Simulation summary

According to HSE, SrGaTaO5 in C2/c has a calculated direct band gap of 5.346 eV. At the HISS level, ordered GaAs<sub>0.5</sub>Sb<sub>0.5</sub>(110) surface in Pmn2<sub>1</sub>, No. 31 (8.1 Å film) shows a calculated direct band gap of 1.392 eV. In the lab, bulk GaAs0.5Sb0.5 (alloy, F-43m) shows a band gap of 0.81 eV. According to HSE12, a 2D sheet of HS<sub>2</sub>Ta in R3m, No. 160 (4 layers) has a calculated direct band gap of 3.255 eV. At the HSE level, Br<sub>6</sub>GeRbSc in P312, No. 149 shows a calculated direct band gap of 3.879 eV. According to BLYP, C<sub>3</sub>Si<sub>2</sub>Ti(010) surface in Imm2, No. 44 (9.6 Å film) has a calculated direct band gap of 0.332 eV. At the HSE12 level, rutile O<sub>2</sub>Sn(101) surface in P4<sub>2</sub>/mnm, No. 136 (8.0 Å film) shows a calculated direct band gap of 2.707 eV. In the lab, bulk O2Sn (tetragonal, P42/mnm) shows a band gap of 3.6 eV. According to HSEsol+SOC, a sheet of Hf3TiS8 in R-3m (2 layers) has a calculated direct band gap of 1.335 eV. At the PBEsol+D3(BJ) level, ordered BaS<sub>0.2</sub>Se<sub>0.8</sub> in Immm, No. 71 shows a calculated direct band gap of 2.071 eV. At the HSE level, ordered Mg<sub>0.2</sub>Hg<sub>0.4</sub>Zn<sub>0.4</sub>Se(100) surface in I-4m2, No. 119 (8.3 Å film) shows a calculated direct band gap of 1.978 eV. At the HSE level, the (100) surface of Al2S3 in C2/m (22.3 Å film) shows a calculated direct band gap of 2.704 eV. Measurements on bulk Al2S3 (P61) find a band gap of 4.1 eV. According to HSE, arsenopyrite-type AsFeSe(010) surface (11.6 Å film) has a calculated direct band gap of 1.168 eV. As measured, bulk AsFeSe (arsenopyrite type, P21/c) has a band gap of 0.6 eV (ceramic, thermal gap, from resistivity at 600-900 K, resistivity vs temperature). According to HISS, BaCaBiBr in R-3m has a calculated direct band gap of 2.697 eV. At the HSE level, Al<sub>2</sub>In<sub>2</sub>NP<sub>3</sub>(11-20) surface in P3m1, No. 156 (7.7 Å film) shows a calculated direct band gap of 1.933 eV. According to HSE, the (110) surface of barium palladium oxide BaPdO<sub>3</sub> in C2/m, No. 12 (9.7 Å film) has a calculated direct band gap of 3.467 eV. According to HSEsol+SOC, the (010) surface of lead zinc sulfide Pb<sub>3</sub>Zn<sub>2</sub>S<sub>5</sub> in C2/m, No. 12 (6.1 Å film) has a calculated direct band gap of 1.187 eV. According to HISS, Cs2SrZn2S4 in C2/m has a calculated direct band gap of 4.043 eV. According to HSE, the (100) surface of bismuth fluoride BiF<sub>3</sub> in Cmcm, No. 63 (9.5 Å film) has a calculated direct band gap of 6.092 eV. At the r2SCAN+D3(BJ)-ATM level, BrLiO<sub>2</sub>Po(001) surface in P2<sub>1</sub>/m, No. 11 (21.5 Å film) shows a calculated direct band gap of 2.155 eV. According to SCAN+rVV10, the (11-20) surface of CsSnSb in P63mc (9.0 Å film) has a calculated direct band gap of 0.681 eV. At the HSE level, ordered Mg<sub>0.25</sub>Cd<sub>0.75</sub>Se<sub>0.25</sub>Te<sub>0.75</sub>(11-20) surface in P3m1, No. 156 (11.3 Å film) shows a calculated direct band gap of 2.291 eV. At the HSE level, the RuHfPb₂O₆ (100) surface in I4/m (5.6-Å-thick slab) (remark: doubtful: the run may have ended in a false, metastable or unconverged electronic or spin state) shows a calculated direct band gap of 1.997 eV and a largest local magnetic moment (spin contribution) of 0.026 Bohr magnetons. At the HSE06+D3 level, Ga2TeS in P-3m1 shows a calculated direct band gap of 1.532 eV and a hole effective mass m<sub>h</sub>* harmonically averaged over directions of 0.265 m0. According to HSE, the (11-20) surface of sodium silver chloride Na<sub>4</sub>AgCl<sub>5</sub> in R-3m, No. 166 (4.0 Å film) has a calculated direct band gap of 4.401 eV. At the r²SCAN level, KTiPSe₅ in #12 shows a calculated direct band gap of 1.237 eV.